First-principles data

Within HSE06, a defect pair of a Zr atom occupying a Hf lattice site and an O vacancy in polar orthorhombic HfO2 (#29) (charge -1, spin 1/2, on the O site with 4 Hf at a mean 2.18 Å, about C1 symmetry, nucleus: Hf with 6 O at 2.08 to 2.20 Å, 3.33 Å from the atom with the most spin) (remark: hardly checked against measurements for such a metal; the electron may be partly the host's own; the orbital term is left out, and may be large; the isotropic part lacks core polarization) is found to have a Hf-177 isotropic HFCC of -22.7 MHz and a ¹⁷⁷Hf dipolar HFC A_dip (A∥ = A_iso + 2A_dip) of 3.50 MHz. Within r²SCAN on HSE06 geometries, N on O's site next to N on O's site in HfZrO4 (Pc) (polar orthorhombic phase, Hf and Zr in alternate (001) planes, charge +3, spin 1/2, on the O site with 2 Hf and 1 Zr at a mean 2.11 Å and the O site with 2 Hf and 2 Zr at a mean 2.19 Å, about C1 symmetry, nucleus: Hf with 6 O at 1.96 to 2.35 Å and 2 N at 2.21 to 2.70 Å, 2.7 Å from the atom with the most spin) (remark: the isotropic part lacks core polarization) is found to have a Hf-177 isotropic HFCC of 66.5 MHz and a ¹⁷⁷Hf dipolar HFC A_dip (A∥ = A_iso + 2A_dip) of 6.34 MHz. Within PBEsol on HSE06 geometries, a defect pair of a Hf atom occupying an Al lattice site and an Y atom occupying an Al lattice site in AlN (charge -1, spin 1, about Cs symmetry, nucleus: Hf with 5 N at 2.08 to 2.85 Å, part of the defect and with the most spin) (remark: hardly checked against measurements for such a metal; the orbital term is left out, and may be large; the isotropic part lacks core polarization) is found to have a Hf-177 isotropic HFCC of 59.5 MHz and a ¹⁷⁷Hf dipolar HFC A_dip (A∥ = A_iso + 2A_dip) of -7.39 MHz. Within PBEsol on HSE06 geometries, a defect pair of a F atom occupying an O lattice site and a P atom occupying a Si lattice site in HfSiO4 (#141) (charge -1, spin 1/2, about C1 symmetry, nucleus: Hf with 8 O at 2.04 to 2.29 Å, 3.46 Å from the atom with the most spin) (remark: this charge is never the stable one; the isotropic part lacks core polarization) is found to have a Hf-177 isotropic HFCC of -4.04 MHz and a ¹⁷⁷Hf dipolar HFC A_dip (A∥ = A_iso + 2A_dip) of -0.29 MHz.